{"formula": "P21/c ZrO₂ co-doped with 3.12% La and 3.12% Sc on the cation sublattice, charge-compensated by vacancies on 1.56% of O sites", "case": "stress-free, one quasi-random Zr30LaScO63 cell", "xc": "HSE06 hybrid DFT", "remark": "not checked against measurements", "theoretical Eg (counting any defect levels) [eV]": 5.0}
{"formula": "diamond cubic Si", "sg": "Fd-3m", "case": "Pt on Si's site next to interstitial Li, charge -1, spin 1, about Cs symmetry, nucleus: Pt with 4 Si at 2.32 to 2.35 Å and 1 Li at 2.45 Å, part of the defect and with the most spin", "xc": "DD-PBE0 on HSE06 geometries", "remark": "transition-metal guests' couplings missed their lab check; the ground state is unsure; sensitive to the k-mesh; rough, as it's sensitive to the k-mesh; the orbital term is left out, and may be large", "¹⁹⁵Pt dipolar hyperfine constant A_dip (A∥ = A_iso + 2A_dip) [MHz]": -104}
{"formula": "α-cristobalite SiO₂(101) with a single-silanol surface concentration of 4.9 × 10¹⁴ cm⁻²", "case": "reaction Zn-O-H* + AlMe3 → Zn-O-AlMe2* + CH4 (next cycle's ligand exchange; following O-H* + ZnMe2 → O-ZnMe* + CH4 and then O-ZnMe* + H2O → O-Zn(OH)* + CH4; the grafted Zn is bonded to one O and one OH of the surface), 1.63 nm² cell", "xc": "r2SCAN+rVV10", "new Al-O bond length in the product [Å]": 1.74}
{"formula": "silyl-transfer reaction HfI₄ + Si₂Cl₆ → Hf(SiCl₃)I₃ + SiCl₃I in the gas phase", "xc": "CCSD(T)//ωB97X-D3(BJ)", "remark": "not checked against measurements; an atom bridges the metal and another atom in the product", "enthalpy of reaction at 298 K [kJ mol⁻¹]": 108.4}
{"formula": "rutile GeO2 (P42/mnm) with W on 4.17% of the Ge sites (1.5×10²¹ cm⁻³)", "case": "periodic array of neutral dopants, at the undoped r2SCAN lattice, site symmetry mmm, no spin-orbit coupling", "xc": "TASK on r2SCAN geometries", "remark": "the same calculation in HSE06 missed its lab check; another form is close in energy, and other methods may prefer it; other states lie between the host-like edges", "theoretical doping-induced band gap change between the host-like band edges [eV]": 0.196}
{"formula": "Ge₄Se₃S", "sg": "P1̄, triclinic", "case": "Sb at the Se position (Sb_Se), an ordered alloy, on the 2i site with 3 Ge neighbours at a mean 2.57 Å", "xc": "r2SCAN+rVV10 with HSE06 band edges", "remark": "this method missed its lab check", "charge-state transition level (-/0) referenced to the VBM [eV]": 0.21, "charge-state transition level (-/0) under the CBM [eV]": 1.25}
{"formula": "CaSi₂", "sg": "R3̄m, rhombohedral", "case": "randomly distributed substitutional Si on Ca sites, 6.1 per 100 lattice sites, or 18% of the Ca sites", "xc": "DFT (PBEsol)", "remark": "many defects may have changed form on relaxing; not fully relaxed", "density [g/cm³]": 2.52, "volume change relative to the perfect crystal with the same number of lattice sites (uncertainty at least 0.5 percentage points) [%]": -3.2}
{"formula": "gallium zinc oxide (amorphous, 1 Ga per 1 Zn)", "case": "Ga atom (bonded to 4 O at 1.82 to 1.90 Å), defect-free, quenched sample 5", "xc": "r2SCAN with semicore states", "remark": "such values missed their lab check; a learned potential made the glass", "⁷¹Ga quadrupole coupling C_Q (eQV_zz/h) [MHz]": 11.5}
{"formula": "ethylenediamine-assisted hydrolysis of the Si–O bond in Si(OSiH₃)₃-OH (SiO₂ cluster model) in aqueous solution", "case": "3 further explicit waters, etchant at 1 mol/L, associative path", "xc": "LC-ωPBE-D3(BJ)/SMD//B3LYP-D4", "remark": "this method missed its lab check", "Gibbs free energy of association of the separated reactants into the reactant complex at 25 °C [kJ mol⁻¹]": -10.1, "Gibbs energy of activation for TS1 measured from the separated reactants (Si-O formation and H transfer, 25 °C) [kJ mol⁻¹]": 45.2, "ΔG for forming the first intermediate, an adduct, from the separate reactants at 25 °C [kJ mol⁻¹]": 38.3, "Gibbs free energy of the second intermediate (adduct) relative to the separated reactants at 25 °C [kJ mol⁻¹]": 17.5, "free energy of the H-transfer transition state TS3 relative to the isolated reactants at 25 °C [kJ mol⁻¹]": 40.8, "Gibbs free energy of the third intermediate (adduct) relative to the separated reactants at 25 °C [kJ mol⁻¹]": 38.5}
{"formula": "beta-Ga2O3", "sg": "C2/m", "case": "Al on Ga's site next to Be on Ga's site, charge +1, spin 1, on the Ga site with 4 O at a mean 1.84 Å and the Ga site with 6 O at a mean 2.00 Å, about C1 symmetry, nucleus: Ga with 4 O at 1.81 to 1.93 Å, 3.37 Å from the atom with the most spin", "xc": "DD-PBE0 on HSE06 geometries", "remark": "the isotropic part lacks core polarization", "Fermi contact term for ⁶⁹Ga [MHz]": -32.9, "axial hyperfine coupling constant b of ⁶⁹Ga (with A∥ = a + 2b) [MHz]": -0.57}
{"formula": "hydroxyl-terminated α-Al₂O₃(0001) (15.3 μ-OH/nm²)", "case": "band of the rock of CH3 bonded to Si (mixed with the antisymmetric Si-C stretch of CH3 bonded to Si; the 3rd highest in wavenumber of 3 such; 2 modes per cell) at the reacting site before the step O-SiMe3* + TiCl4 → O-TiCl3* + SiMe3Cl (earlier: SiMe3(NMe2) binds at O-H and loses NMe2 as HNMe2), 1.4 nm² cell", "xc": "DFT (PBEsol)", "remark": "such values missed their lab check in r2SCAN+rVV10", "harmonic band position averaged over modes with intensities as weights [cm-1]": 636}
{"formula": "substitutional Ge on the Al site at the Σ3 (112)[11̄0] symmetric tilt grain boundary of CsCl-type RhAl", "case": "substituting for Al 1.3 Å from the boundary plane, one solute atom per 0.87 nm²", "xc": "r2SCAN meta-GGA", "remark": "not checked against measurements", "E_seg relative to a substitutional site in bulk RhAl (negative if bound) [eV]": -0.54}
{"formula": "Ge", "case": "Bi–C complex (Bi_Ge–C_Ge), at the measured lattice, charge -1, atom: Ge with 1 C at 1.98 Å and 3 Ge at 2.43 to 2.52 Å, 2.0 Å from the defect", "xc": "r2SCAN ΔSCF", "remark": "such values missed their lab check; one k-point can split like atoms by about 0.3 eV", "Ge 2p binding energy shift with respect to the pristine bulk [eV]": -0.01, "initial-state component of the germanium 2p XPS chemical shift, referenced to the defect-free host [eV]": -0.07, "final-state contribution to the Ge 2p core-level shift relative to the perfect crystal [eV]": 0.06}
{"formula": "aqueous [ReO2(C6H6O7)(OH)(H2O)]", "case": "distorted octahedral, singlet, ligand bound by 1 alcohol O and 1 carboxyl O, protonated at carboxyl O ×2; ligand, in any protonation state: citrate", "xc": "B3LYP-D4/C-PCM with no outer waters", "d(O–H) of the most positively charged hydrogen [Å]": 0.977, "zero-point vibrational energy [kJ mol⁻¹]": 465.5, "CN(Re)": 6}
{"formula": "Al₃Ru₂", "sg": "I4/mmm, tetragonal", "case": "vacancy-mediated migration of Ca, on Al's site, paired with a vacancy of Al", "xc": "optB86b-vdW on r2SCAN geometries", "remark": "not checked against measurements", "binding energy of the solute–vacancy pair (positive values mean binding) [eV]": 0.53}
{"formula": "amorphous In-Ga-Zn oxide (In:Ga:Zn = 1:1:2)", "case": "Zn atom (with a share of the trapped electrons; neighbours O at 1.95, 2.00 and 2.13 Å; nearest metal Zn at 2.49 Å; 1.78 Å from the defect) at an O vacancy (charge 0; the missing O was bonded to 1 In, 1 Ga and 2 Zn; nearest metals Zn at 1.8 Å, In at 1.9 Å, Zn at 1.9 Å, Ga at 2.5 Å and Zn at 3.4 Å)", "xc": "LAK ΔSCF on r2SCAN geometries", "remark": "not checked against measurements; a learned potential made the glass", "Zn 2p chemical shift in binding energy, referenced to the average of all Zn sites in the defect-free film [eV]": 0.04}
{"formula": "indium gallium oxide (amorphous, 1 In per 2 Ga)", "case": "O atom (bonded to 3 In and 1 Ga; 3.45 Å from the defect) at interstitial H (charge -1; as a hydroxyl; nearest metals Ga at 2.4 Å, In at 2.8 Å, Ga at 2.9 Å, Ga at 3.1 Å and Ga at 3.4 Å)", "xc": "LAK on r2SCAN geometries", "remark": "such values missed their lab check; a learned potential made the glass; metals trap two of the electrons, and in HSE06 such forms are almost never as stable as charge +1; the sign means little, as η is near 1", "NQCC C_Q for ¹⁷O [MHz]": 1.93}
{"formula": "the reaction Al(C2H5)2* → Al(C2H5)* + C2H5* on Al-terminated Ni2Al3(10-11)", "xc": "optB88-vdW//rev-vdW-DF2", "remark": "this method puts whole depositions too far uphill", "reaction energy E_rxn, non-interacting separate adsorbates [eV]": -0.69}
{"formula": "gas-phase dissociative ionization e⁻ + Ta(NtBu)(NMe2)3 → Ta(NtBu)(NMe2)2 + NMe2⁺ (rearranged) + 2 e⁻", "xc": "B2GP-PLYP-D3(BJ)//ωB97X-D3(BJ)", "remark": "not checked against measurements", "thermochemical onset at 0 K [eV]": 9.85}
{"formula": "dissociation of adsorbed SiH₃CH₃ into adsorbed SiH₂CH₃ and H on I-covered, Si-terminated tetragonal MoSi₂(112) (5.6 I nm⁻²)", "case": "1.24 nm² cell", "xc": "harmonic transition-state theory on rev-vdW-DF2", "remark": "this method missed its lab check on clean surfaces' barriers; the layer rearranges into a higher form than its reference, and a lower one may exist; the surface itself rearranges; the barrier may be far too high, as the path may not begin at the reactant's lowest pose; the search may have missed a lower arrangement of the layer", "log10 of the reverse rate constant in s⁻¹ at 300 °C, per site at unit coverages": 6.1}
{"formula": "ZnGaInO₄", "sg": "P2/m, monoclinic", "case": "N–Zn complex (N_O–Zn_Ga), with its cations ordered, on the O site with 2 Ga + 2 Zn neighbours at a mean 1.99 Å, net spin 2 μB at charge +2 and 1 μB at charge +1, in a metastable form at charge +1", "xc": "r2SCAN meta-GGA", "remark": "one charge is never the lowest (negative U); from an extrapolated curve; such values missed their lab check", "E_rel (q = +1, from the q = +2 geometry) [eV]": 1.23, "Huang-Rhys parameter for charge state +1, from the relaxed geometry of charge state +2": 38}
{"formula": "gas-phase ion-pair formation e⁻ + ZrCp(NH2)2 → ZrCp(NH2)⁺ + NH2⁻ + e⁻", "xc": "CCSD(T)//ωB97X-D3(BJ)", "remark": "not checked against measurements", "thermochemical onset at 0 K [eV]": 9.47}
{"formula": "Si2CN4", "sg": "Aea2", "case": "W on Si's site", "xc": "HSE06 hybrid DFT", "ZPL of the conduction-band-to-defect transition (initial charge state +1) [eV]": 3.12, "Franck-Condon shift dFC for capture of an electron by a center of charge +1 [eV]": 0.80, "⟨ħω⟩ (e⁻ capture, initial q = +1) [meV]": 124, "classical electron capture barrier ΔEb (initial charge +1) [eV]": 1.69, "free-to-bound emission peak (radiative electron capture, initial q = +1) [eV]": 2.32, "emission FWHM at 300 K for electron capture in charge state +1 [eV]": 0.75}
{"formula": "cyclo[CCCCHCH] adsorbed on Al-terminated D023-ZrAl3(110)", "xc": "RPBE//rev-vdW-DF2", "remark": "the same calculation in rev-vdW-DF2 missed its lab check", "formation energy w.r.t. CH₄(g) + H₂(g) [eV]": 7.97}